Relaxed structures from a DFT study of Al substituting for Cu at the Σ5 (310)[001] symmetric tilt grain boundary in fcc Cu; one Al atom per 0.20 nm² of boundary, pulled along its normal at 0 K with the lateral lattice held, 40-site bicrystal 3.6 Å across at its narrowest with boundaries 12 Å apart

They can include metastable forms, forms that only their symmetry keeps from distorting, and reference structures, such as a clean host or a free molecule. Many lattices were held, and may come from another functional. Learned potentials proposed many of the starting structures, and made any amorphous part.

A periodic cell (2 Al and 38 Cu atoms), relaxed in RPBE with the lattice held, which leaves a tensile stress of 7.8 GPa along z:
40
Lattice="3.6801 0 0 0 5.8187 0 0 0 25.384" pbc="T T T"
Cu 0.922 0.86 0.003
Cu 0.922 3.184 1.243
Cu 2.762 1.383 1.748
Cu 0.921 5.483 2.332
Cu 2.762 3.755 2.996
Cu 0.922 1.994 3.592
Cu 2.762 0.265 4.21
Cu 0.922 4.348 4.803
Cu 2.762 2.605 5.436
Cu 0.922 0.867 6.041
Cu 2.761 4.947 6.651
Cu 0.922 3.209 7.254
Cu 2.761 1.466 7.888
Cu 0.922 5.548 8.483
Cu 2.762 3.821 9.098
Cu 0.922 2.059 9.695
Cu 2.762 0.331 10.363
Cu 0.922 4.432 10.945
Cu 2.762 2.632 11.445
Al 0.922 1.039 12.683
Cu 2.762 4.948 12.693
Cu 2.762 2.627 13.937
Cu 0.922 4.427 14.439
Cu 2.762 0.327 15.022
Cu 0.922 2.055 15.689
Cu 2.762 3.817 16.284
Cu 0.922 5.544 16.901
Cu 2.762 1.461 17.495
Cu 0.922 3.205 18.128
Cu 2.762 4.943 18.733
Cu 0.922 0.862 19.342
Cu 2.762 2.6 19.947
Cu 0.922 4.343 20.58
Cu 2.762 0.259 21.174
Cu 0.922 1.987 21.789
Cu 2.762 3.749 22.387
Cu 0.922 5.478 23.057
Cu 2.762 1.376 23.636
Cu 0.923 3.173 24.135
Al 2.763 4.768 25.366

A periodic cell (2 Al and 38 Cu atoms), relaxed in RPBE with the lattice held, which leaves a tensile stress of 10.7 GPa along z:
40
Lattice="3.6801 0 0 0 5.8187 0 0 0 26.1024" pbc="T T T"
Cu 0.919 0.847 0.001
Cu 0.919 3.174 1.274
Cu 2.759 1.368 1.815
Cu 0.919 5.474 2.411
Cu 2.759 3.74 3.097
Cu 0.919 1.988 3.694
Cu 2.759 0.258 4.336
Cu 0.919 4.342 4.946
Cu 2.759 2.602 5.593
Cu 0.919 0.866 6.211
Cu 2.759 4.948 6.841
Cu 0.919 3.213 7.457
Cu 2.758 1.473 8.107
Cu 0.919 5.556 8.715
Cu 2.759 3.827 9.358
Cu 0.92 2.076 9.956
Cu 2.759 0.342 10.639
Cu 0.919 4.449 11.239
Cu 2.759 2.642 11.776
Al 0.919 1.058 13.048
Cu 2.759 4.967 13.051
Cu 2.759 2.641 14.325
Cu 0.92 4.447 14.864
Cu 2.759 0.341 15.461
Cu 0.92 2.074 16.148
Cu 2.759 3.828 16.743
Cu 0.92 5.556 17.388
Cu 2.759 1.473 17.995
Cu 0.92 3.212 18.644
Cu 2.759 4.947 19.262
Cu 0.919 0.866 19.89
Cu 2.759 2.601 20.509
Cu 0.919 4.34 21.156
Cu 2.759 0.257 21.766
Cu 0.919 1.986 22.408
Cu 2.759 3.738 23.005
Cu 0.919 5.472 23.692
Cu 2.759 1.365 24.289
Cu 0.919 3.171 24.826
Al 2.759 4.755 26.099

A periodic cell (2 Al and 38 Cu atoms), relaxed in RPBE with the lattice held, which leaves a tensile stress of 12.9 GPa along z:
40
Lattice="3.6801 0 0 0 5.8187 0 0 0 26.8208" pbc="T T T"
Cu 0.917 0.845 -0.002
Al 2.756 4.751 -0.002
Cu 0.917 3.179 1.3
Cu 2.757 1.364 1.873
Cu 0.917 5.474 2.497
Cu 2.757 3.734 3.193
Cu 0.917 1.989 3.79
Cu 2.757 0.259 4.46
Cu 0.917 4.341 5.085
Cu 2.756 2.602 5.748
Cu 0.916 0.869 6.38
Cu 2.757 4.951 7.026
Cu 0.917 3.218 7.658
Cu 2.757 1.479 8.322
Cu 0.916 5.562 8.946
Cu 2.756 3.83 9.616
Cu 0.916 2.085 10.213
Cu 2.756 0.346 10.91
Cu 0.916 4.456 11.532
Cu 2.756 2.642 12.105
Al 0.917 1.069 13.405
Cu 2.756 4.975 13.408
Cu 2.757 2.639 14.71
Cu 0.916 4.454 15.284
Cu 2.757 0.345 15.907
Cu 0.917 2.084 16.603
Cu 2.756 3.829 17.2
Cu 0.916 5.56 17.87
Cu 2.757 1.479 18.495
Cu 0.916 3.217 19.157
Cu 2.757 4.95 19.789
Cu 0.917 0.868 20.436
Cu 2.756 2.602 21.069
Cu 0.917 4.34 21.731
Cu 2.757 0.258 22.356
Cu 0.916 1.989 23.026
Cu 2.757 3.734 23.623
Cu 0.917 5.474 24.319
Cu 2.757 1.365 24.942
Cu 0.917 3.179 25.516

A periodic cell (2 Al and 38 Cu atoms), relaxed in RPBE with the lattice held, which leaves a tensile stress of 13.5 GPa along z:
40
Lattice="3.6801 0 0 0 5.8187 0 0 0 27.5393" pbc="T T T"
Cu 0.915 0.425 0.09
Cu 0.916 3.669 1.269
Cu 2.755 1.805 2.043
Cu 0.915 0.069 2.772
Cu 2.755 4.138 3.351
Cu 0.915 2.417 3.941
Cu 2.755 0.676 4.661
Cu 0.915 4.747 5.294
Cu 2.756 3.016 5.947
Cu 0.916 1.287 6.594
Cu 2.756 5.365 7.244
Cu 0.916 3.625 7.889
Cu 2.756 1.895 8.549
Cu 0.916 0.156 9.174
Cu 2.756 4.24 9.843
Cu 0.916 2.501 10.496
Cu 2.756 0.762 11.143
Cu 0.915 4.879 11.799
Cu 2.755 3.13 12.402
Al 0.915 1.397 13.145
Cu 2.755 5.38 13.869
Cu 2.755 2.152 15.036
Cu 0.916 4.019 15.801
Cu 2.755 5.752 16.541
Cu 0.915 1.683 17.118
Cu 2.755 3.403 17.706
Cu 0.915 5.142 18.429
Cu 2.755 1.071 19.061
Cu 0.915 2.802 19.714
Cu 2.755 4.53 20.36
Cu 0.915 0.452 21.011
Cu 2.755 2.191 21.656
Cu 0.915 3.921 22.317
Cu 2.755 5.659 22.941
Cu 0.915 1.574 23.61
Cu 2.755 3.314 24.263
Cu 0.916 5.052 24.912
Cu 2.756 0.934 25.566
Cu 0.916 2.68 26.166
Al 2.756 4.411 26.911

A periodic cell (2 Al and 38 Cu atoms), relaxed in RPBE with the lattice held, which leaves a tensile stress of 13.7 GPa along z:
40
Lattice="3.6801 0 0 0 5.8187 0 0 0 27.7189" pbc="T T T"
Cu 0.917 0.41 0.081
Cu 0.916 3.692 1.268
Cu 2.757 1.828 2.08
Cu 0.918 0.086 2.794
Cu 2.757 4.156 3.383
Cu 0.917 2.433 3.975
Cu 2.758 0.694 4.695
Cu 0.917 4.765 5.33
Cu 2.757 3.034 5.988
Cu 0.917 1.305 6.636
Cu 2.757 5.384 7.286
Cu 0.917 3.645 7.933
Cu 2.756 1.914 8.598
Cu 0.917 0.175 9.224
Cu 2.757 4.259 9.896
Cu 0.917 2.521 10.552
Cu 2.757 0.782 11.195
Cu 0.917 4.901 11.857
Cu 2.757 3.152 12.461
Al 0.916 1.42 13.204
Cu 2.755 5.411 13.94
Cu 2.757 2.125 15.13
Cu 0.917 3.989 15.94
Cu 2.758 5.731 16.653
Cu 0.917 1.661 17.243
Cu 2.758 3.384 17.836
Cu 0.918 5.125 18.556
Cu 2.758 1.052 19.19
Cu 0.918 2.783 19.847
Cu 2.758 4.512 20.495
Cu 0.917 0.434 21.147
Cu 2.758 2.174 21.795
Cu 0.917 3.904 22.459
Cu 2.758 5.643 23.085
Cu 0.917 1.559 23.755
Cu 2.757 3.298 24.413
Cu 0.917 5.037 25.057
Cu 2.757 0.919 25.717
Cu 0.917 2.666 26.323
Al 2.757 4.402 27.064
